At the r2SCAN+rVV10 level, a (213) slab of TlAg2GaTe4 (I-4) (remark: may be polar) shows a γ_surf of 0.44 J/m^2. According to r2SCAN+rVV10, the (21-34) surface of Bi2AsTe (R-3m) has a γ_surf of 0.37 J/m^2. According to r2SCAN+rVV10, a (331) slab of Li2AuGe (F-43m) has a γ_surf of 0.95 J/m^2. According to r2SCAN+rVV10, a (105) slab of La4Mg (I4/mmm) has a γ_surf of 0.90 J/m^2. At the DFT-r2SCAN level, a (310) slab of spinel CdSc2S4 shows a γ_surf of 0.76 J/m^2. According to DFT-r2SCAN, the (310) surface of Ta2CrB2 (P4/mbm) (no spin) has a γ_surf of 3.93 J/m^2. At the DFT-r2SCAN level, the (010) surface of BaPbO3 (Imma) (remark: may be polar) shows a γ_surf of 0.97 J/m^2. At the DFT-r2SCAN level, a (171) slab of LiAg3Au3 (Cmmm) shows a γ_surf of 0.88 J/m^2. At the r2SCAN+rVV10 level, the (211) surface of Zn2SnGeAs4 (I-4) shows a γ_surf of 0.87 J/m^2. According to DFT-r2SCAN, a (21-30) slab of RbMo3Se3 (P63/m) has a γ_surf of 0.24 J/m^2. According to DFT-r2SCAN, a (11-1) slab of Sr6Nb2O11 (P1) has a γ_surf of 1.08 J/m^2. At the DFT-r2SCAN level, a (001) slab of Li2PtO2 (Immm) shows a γ_surf of 0.78 J/m^2.